Computed values

| Crystal | Symmetry | Method | Result |
|---|---|---|---|
| ordered Sc0.25In0.25Al0.5N | P2/m, #10 | AK13 | calculated minimum direct band gap 2.453 eV |
| ordered CdSn0.5Si0.5Bi2 | I-42m, #121 | SG4 | atomic volume 35 Å^3/atom |
| PdCaAs | P-6m2, #187 | rMS-RPBEl | ΔE_f -1.0 eV/atom |
| VWTa2C2 | Pm, #6 | r2SCAN | ΔE_f -0.5 eV/atom |